SrCaHf2O6 (space group Fm-3m) by HSE06@PBE → calculated band gap 5.59 eV
tetragonal AgCuCl₂ (space group P-4m2) by GW (G0W0@PBE) → calculated band gap 1.31 eV
monoclinic SnZnO₂ (space group P2₁/m), external pressure of 9 GPa by PBE+D3(BJ) → calculated band gap 0.35 eV
hexagonal Cr₂SbTe (space group P-6m2), +1.2% biaxial strain parallel to (0001) by LDA → calculated band gap 0.00 eV
orthorhombic Al₆P₅As (space group Pmm2) by PBE → calculated band gap 1.36 eV
trigonal WNbSe₄ (space group P-3m1) by LDA → calculated band gap 0.00 eV
monoclinic Na₂H₂SbI (space group Pm) by PBE → calculated band gap 0.46 eV
trigonal AlGaNSb (space group P3m1) by AM05 → calculated band gap 0.00 eV
tetragonal ZrHf₂GeO₈ (space group P-4m2) by SCAN → calculated band gap 1.32 eV
cubic ordered Na₀.₂₅Li₁.₇₅O (space group P-43m), sheared by +1.5% between the [110] and [001] axes by HSE06@PBE → calculated band gap 6.04 eV
trigonal ordered WSe₀.₅Te₁.₅ (space group P3m1), -1.6% biaxial strain parallel to (0001) by HSE06@PBE → calculated band gap 1.14 eV
monoclinic NiPtIr₂Ge₄ (space group Pm) by PBEsol → calculated band gap 0.00 eV